First-principles data

r2SCAN meta-GGA run on lithium niobium fluoride (Li2NbF6) (space group #162), (10-10) slab, thickness t = 4.3 Å finished: mean NN distance = 1.921 angstrom, slab thickness d between the centres of the outermost atoms = 2.761 angstrom, shortest interatomic contact = 1.872 angstrom
r2SCAN meta-GGA run on Zr8CN2 (space group C2/m), (010) surface, 7.7 Å film finished: mean NN distance = 2.168 angstrom, slab thickness d between the centres of the outermost atoms = 7.132 angstrom, shortest interatomic contact = 2.129 angstrom
r2SCAN meta-GGA run on Ga5NP3As(11-20) slab (space group #160), thickness t = 3.8 Å finished: mean NN distance = 2.165 angstrom, slab thickness d between the centres of the outermost atoms = 2.742 angstrom, shortest interatomic contact = 1.865 angstrom
r2SCAN meta-GGA run on hafnium nickel germanide (HfNiGe) (space group #62), (100) slab, thickness t = 9.7 Å finished: mean NN distance = 2.461 angstrom, slab thickness d between the centres of the outermost atoms = 9.363 angstrom, shortest interatomic contact = 2.306 angstrom
r2SCAN meta-GGA run on zirconium oxide (Zr3O) (space group #182), (11-20) slab, thickness t = 11.2 Å finished: mean NN distance = 2.243 angstrom, slab thickness d between the centres of the outermost atoms = 9.898 angstrom, shortest interatomic contact = 2.144 angstrom
DFT (PBEsol) run on HfCo6Zn5, (010) film, about 12 Å thick ({110} on the underlying cubic axes), with In for the outermost Zn finished: mean NN distance = 2.470 angstrom, thickness t measured between outermost atomic centres = 11.44 angstrom, nearest-neighbour distance from a substitution site to the rest of the slab = 2.536 angstrom
DFT (PBEsol) run on Fe-Co compound FeCo5 (space group #123), (110) slab, thickness t = 5.2 Å finished: mean NN distance = 2.424 angstrom, slab thickness d between the centres of the outermost atoms = 3.512 angstrom, shortest interatomic contact = 2.404 angstrom
r2SCAN meta-GGA run on Mo3Co3Al2 (space group R32), (10-10) surface, 4.0 Å film finished: mean NN distance = 2.357 angstrom, slab thickness d between the centres of the outermost atoms = 2.566 angstrom, shortest interatomic contact = 2.238 angstrom
r2SCAN meta-GGA run on Nb-V compound NbV2 (space group #194), (10-10) slab, thickness t = 13.1 Å finished: mean NN distance = 2.595 angstrom, slab thickness d between the centres of the outermost atoms = 11.72 angstrom, shortest interatomic contact = 2.323 angstrom
r2SCAN meta-GGA run on silver tin antimonide (Ag4SnSb) (space group #123), (110) slab, thickness t = 5.2 Å finished: mean NN distance = 2.841 angstrom, slab thickness d between the centres of the outermost atoms = 3.138 angstrom, shortest interatomic contact = 2.803 angstrom
r2SCAN meta-GGA run on Hf4C2SbAs(11-20) slab (space group #187), thickness t = 5.1 Å finished: mean NN distance = 2.340 angstrom, slab thickness d between the centres of the outermost atoms = 4.158 angstrom, shortest interatomic contact = 2.150 angstrom
r2SCAN meta-GGA run on Ir-Ni compound IrNi (space group #141), (100) slab, thickness t = 3.6 Å finished: mean NN distance = 2.455 angstrom, slab thickness d between the centres of the outermost atoms = 2.018 angstrom, shortest interatomic contact = 2.437 angstrom
r2SCAN meta-GGA run on CaPd3Au2 (space group R-3m), (0001) surface, 7.0 Å film finished: mean NN distance = 2.823 angstrom, slab thickness d between the centres of the outermost atoms = 5.496 angstrom, shortest interatomic contact = 2.795 angstrom
r2SCAN meta-GGA run on RuCoCu2Al6 (space group P3m1), (11-20) surface, 8.2 Å film finished: mean NN distance = 2.429 angstrom, slab thickness d between the centres of the outermost atoms = 6.357 angstrom, shortest interatomic contact = 2.314 angstrom
HSE06 hybrid DFT run on nickel platinum fluoride (Ni2PtF8) (space group #12), (001) slab, thickness t = 8.3 Å (remark: not the ground state) finished: mean NN distance = 1.937 angstrom, slab thickness d between the centres of the outermost atoms = 6.778 angstrom, shortest interatomic contact = 1.896 angstrom
DFT (PBEsol) run on Mn-Fe-Co compound Mn2Fe5Co (space group #187), (11-20) slab, thickness t = 4.9 Å (remark: doubtful: the cells may differ in a second way, such as a distortion that only some of them made, so their differences needn't come from the stated change) finished: mean NN distance = 2.324 angstrom, slab thickness d between the centres of the outermost atoms = 4.477 angstrom, shortest interatomic contact = 2.275 angstrom
r2SCAN meta-GGA run on Sc-Pt-Pd compound Sc2PtPd (space group #225), (110) slab, thickness t = 9.2 Å finished: mean NN distance = 2.746 angstrom, slab thickness d between the centres of the outermost atoms = 7.010 angstrom, shortest interatomic contact = 2.657 angstrom
r2SCAN meta-GGA run on Rh-Pd compound RhPd8 (space group #139), (110) slab, thickness t = 5.8 Å finished: mean NN distance = 2.705 angstrom, slab thickness d between the centres of the outermost atoms = 3.805 angstrom, shortest interatomic contact = 2.693 angstrom
DFT (PBEsol) run on Zr-Ti-Ag compound ZrTiAg, (100)-oriented film, roughly 9 Å in thickness, outermost Ag sites occupied by Hg finished: mean NN distance = 2.794 angstrom, thickness t measured between outermost atomic centres = 8.091 angstrom, nearest-neighbour distance from a substitution site to the rest of the slab = 2.830 angstrom
r2SCAN meta-GGA run on Ca-Mg-Pt-Al compound CaMgPt2Al2 (space group #164), (10-10) slab, thickness t = 11.4 Å finished: mean NN distance = 2.621 angstrom, slab thickness d between the centres of the outermost atoms = 10.05 angstrom, shortest interatomic contact = 2.380 angstrom
DFT (PBEsol) run on Fe-Co-Al compound Fe2Co2Al7 (space group #12), (010) slab, thickness t = 11.1 Å finished: mean NN distance = 2.364 angstrom, slab thickness d between the centres of the outermost atoms = 10.11 angstrom, shortest interatomic contact = 2.279 angstrom
r2SCAN meta-GGA run on silver copper thallium chloride (AgCuTl2Cl6) (space group #139), (100) slab, thickness t = 10.3 Å finished: mean NN distance = 2.488 angstrom, slab thickness d between the centres of the outermost atoms = 10.07 angstrom, shortest interatomic contact = 2.209 angstrom
r2SCAN meta-GGA run on Au-Al compound AuAl (space group #129), (001) slab, thickness t = 21.0 Å finished: mean NN distance = 2.560 angstrom, slab thickness d between the centres of the outermost atoms = 18.97 angstrom, shortest interatomic contact = 2.479 angstrom
DFT (PBEsol) run on Tb2Co2Al (space group Immm), (100) surface, 4.0 Å film finished: mean NN distance = 2.445 angstrom, slab thickness d between the centres of the outermost atoms = 2.736 angstrom, shortest interatomic contact = 2.288 angstrom